formula; space group; case; method; remark; result
UAs(001) surface; Fm-3m; film 17.1 angstroms in thickness; rVV10; -; "density of states N(E) averaged over approximately E_F ± 0.2 eV 2.205 states/eV per atom; spin polarisation of the electronic states near the Fermi level 72.25 %; highest spin magnetic moment among all atomic sites 2.062 μB"
CsCl-type GdCu(110) surface; -; film 12.2 angstroms in thickness; r²SCAN; -; "density of states N(E) averaged over approximately E_F ± 0.2 eV 0.943 states/eV per atom; spin polarisation of the electronic states near the Fermi level 18.80 %; highest spin magnetic moment among all atomic sites 7.324 μB"
MgScIrNi; F-43m; -; r2SCAN+rVV10; -; "density of states N(E) averaged over approximately E_F ± 0.2 eV 0.351 states/eV per atom; average Fermi velocity 4.305 10⁵ m/s"
MgScS2; R-3m; (11-20) surface, 7.2 Å film; HSE; -; density of states N(E) averaged over approximately E_F ± 0.2 eV 0.550 states/eV per atom
Mg₅Rh₆Sn(010) surface; Cmmm; film 6.6 angstroms in thickness; r2SCAN+D3(BJ); doubtful; density of states N(E) averaged over approximately E_F ± 0.2 eV 0.670 states/eV per atom
La₂Rh₂Pd(101) surface; P4/mbm; film 3.4 angstroms in thickness; r²SCAN; -; density of states N(E) averaged over approximately E_F ± 0.2 eV 0.482 states/eV per atom
Fe3Ga; -; (10-10) film, about 13 Å thick; GGA-PBEsol; -; "density of states N(E) averaged over approximately E_F ± 0.2 eV 0.950 states/eV per atom; spin polarisation of the electronic states near the Fermi level -5.47 %; highest spin magnetic moment among all atomic sites 2.374 μB"
SrLa4Pt4; I4/m; -; BEEF-vdW; -; density of states N(E) averaged over approximately E_F ± 0.2 eV 0.657 states/eV per atom
Ti₆C₂N(001) surface; P4₂/mnm; film 9.2 angstroms in thickness; HSE12s; -; density of states N(E) averaged over approximately E_F ± 0.2 eV 0.555 states/eV per atom
Ca₂PtAu(010) surface; P2₁/m; film 4.4 angstroms in thickness; HSE; -; density of states N(E) averaged over approximately E_F ± 0.2 eV 0.415 states/eV per atom
Hf2IrPd; Cmcm; (010) surface, 9.6 Å film; HSE; -; density of states N(E) averaged over approximately E_F ± 0.2 eV 0.582 states/eV per atom
LaGaAl₃(100) surface; I4mm; film 4.3 angstroms in thickness; r²SCAN; doubtful; density of states N(E) averaged over approximately E_F ± 0.2 eV 0.619 states/eV per atom